| Formula | Space group | Functional | Average DOS within approximately ±0.2 eV of the Fermi level [states/eV per atom] |
|---|---|---|---|
| AsC2Hf4Sn | P-6m2 | DFT-r2SCAN | 0.243 |